Simulation summary

* Cu4Al3(11-20) slab in R-3m, slab thickness = 6.7 Å: PBE mean density of states in a window of roughly ±0.2 eV centred on EF 0.331 states/eV per atom
* face-centered cubic Pt(001) slab, slab thickness = 15.9 Å: PBEsol mean density of states in a window of roughly ±0.2 eV centred on EF 1.991 states/eV per atom